Computed values

Formula & Space group & Case & Functional & Remark & Result \\
\hline
ordered Mg₀.₇₅Hg₀.₂₅Se & P4̄3m, No. 215 & antisite Se on the Hg sublattice (Se_Hg) & r2SCAN+rVV10 with HSE06 band edges & further charges may be stable & unpaired electron count at charge +2 0.00; unpaired electron count at charge +1 1; unpaired electron count at charge 0 0.00; unpaired electron count at charge -2 0.00 \\
ZnBa₂AsN & P2₁/m, No. 11 & (101̄) facet, terminated by As over Ba, from the bulk band edges & HSE06 hybrid DFT & - & electron affinity (EA) 1.97 eV \\